Simulation summary

According to r²SCAN+rVV10//rev-vdW-DF2, cyclohexa-1,3-diene on the Ru(10-15) surface (1.35 nm² cell, chd: 1,3-cyclohexadiene) (remark: not checked against measurements) has a mean adsorption energy per adsorbate (negative if bound) (0.7 per nm²) of -3.44 eV, a mean adsorption energy per adsorbate (negative if bound) (1.5 per nm²) of -3.21 eV and a mean adsorption energy per adsorbate (negative if bound) (3.0 per nm²) of -2.83 eV.

At the optB88-vdW//rev-vdW-DF2 level, a 1,5-cyclooctadiene (cod) adlayer on Rh(211) (1.78 nm² cell, cod: 1,5-cyclooctadiene) (remark: not checked against measurements; a forced packing, past saturation) shows a mean adsorption energy per adsorbate (negative if bound) (3.4 per nm²) of -1.55 eV.

According to r²SCAN+rVV10//rev-vdW-DF2, cyclohexa-1,3-diene on the Ir(111) surface (1.61 nm² cell, chd: 1,3-cyclohexadiene) (remark: not checked against measurements; a forced packing, past saturation) has a mean adsorption energy per adsorbate (negative if bound) (3.1 per nm²) of -2.05 eV and a mean adsorption energy per adsorbate (negative if bound) (5.0 per nm²) of -0.68 eV.

According to RPBE//rev-vdW-DF2, an adlayer of CO on Mo(110) (1.12 nm² cell) (remark: a forced packing, past saturation) has a mean adsorption energy per adsorbate (negative if bound) (17.8 per nm²) of -0.23 eV.

At the optB88-vdW//rev-vdW-DF2 level, an adlayer of NO on the Al termination of Al<sub>3</sub>Ti(110) (lateral cell area: 1.4 nm²) (remark: not checked against measurements) shows a mean adsorption energy per adsorbate (negative if bound) (0.7 per nm²) of -3.19 eV.

According to optB88-vdW//rev-vdW-DF2, the C<sub>6</sub>H<sub>6</sub>* adlayer on hexagonal MoSi<sub>2</sub>(10-11) (Si termination) (lateral cell area: 1.78 nm²) (remark: not checked against measurements) has a mean adsorption energy per adsorbate (negative if bound) (3.9 per nm²) of -0.58 eV.

At the rev-vdW-DF2 level, a CH<sub>3</sub> overlayer on the Si-terminated (011) face of IrSi (b < a < c axis setting) (lateral cell area: 1.57 nm²) (remark: not checked against measurements; a forced packing, past saturation) shows a mean adsorption energy per adsorbate (negative if bound) (11.4 per nm²) of -1.82 eV and a mean adsorption energy per adsorbate (negative if bound) (12.1 per nm²) of -1.68 eV.

According to rev-vdW-DF2, surface-bound N(CH<sub>3</sub>)<sub>3</sub> on the mixed Al/Sc-terminated (111) plane of Al<sub>3</sub>Sc (lateral cell area: 1.16 nm²) (remark: not checked against measurements) has a mean adsorption energy per adsorbate (negative if bound) (0.9 per nm²) of -1.02 eV, a mean adsorption energy per adsorbate (negative if bound) (1.7 per nm²) of -0.96 eV, a mean adsorption energy per adsorbate (negative if bound) (2.6 per nm²) of -0.91 eV and a mean adsorption energy per adsorbate (negative if bound) (3.4 per nm²) of -0.87 eV.

At the optB88-vdW//rev-vdW-DF2 level, surface-bound AlF on the mixed Al/Co-terminated (110) plane of CoAl (lateral cell area: 0.91 nm²) (remark: not checked against measurements) shows a mean adsorption energy per adsorbate (negative if bound) (1.1 per nm²) of -2.75 eV, a mean adsorption energy per adsorbate (negative if bound) (6.6 per nm²) of -2.86 eV, a mean adsorption energy per adsorbate (negative if bound) (8.8 per nm²) of -2.86 eV, a mean adsorption energy per adsorbate (negative if bound) (9.9 per nm²) of -2.76 eV, a mean adsorption energy per adsorbate (negative if bound) (11.0 per nm²) of -2.63 eV and a mean adsorption energy per adsorbate (negative if bound) (12.1 per nm²) of -2.45 eV.

According to rev-vdW-DF2, an adlayer of vtms on Al-terminated θ-CuAl2(001) (1.46 nm² cell, vtms: vinyltrimethylsilane, SiC5H12) (remark: not checked against measurements) has a mean adsorption energy per adsorbate (negative if bound) (0.7 per nm²) of -1.48 eV, a mean adsorption energy per adsorbate (negative if bound) (1.4 per nm²) of -1.53 eV, a mean adsorption energy per adsorbate (negative if bound) (2.1 per nm²) of -1.50 eV and a mean adsorption energy per adsorbate (negative if bound) (2.7 per nm²) of -1.52 eV.

According to optB88-vdW//rev-vdW-DF2, surface-bound NO on the mixed Co/Si-terminated (110) plane of CoSi<sub>2</sub> (lateral cell area: 1.21 nm²) (remark: not checked against measurements; the surface itself rearranges) has a mean adsorption energy per adsorbate (negative if bound) (10.7 per nm²) of -1.97 eV and a mean adsorption energy per adsorbate (negative if bound) (11.5 per nm²) of -1.81 eV.

According to optB88-vdW//rev-vdW-DF2, surface-bound CH<sub>3</sub> on the Ni-terminated (100) plane of delta-phase Ni<sub>2</sub>Si (unit-cell axes b < a < c) (lateral cell area: 1.05 nm²) (remark: not checked against measurements) has a mean adsorption energy per adsorbate (negative if bound) (9.6 per nm²) of -1.72 eV.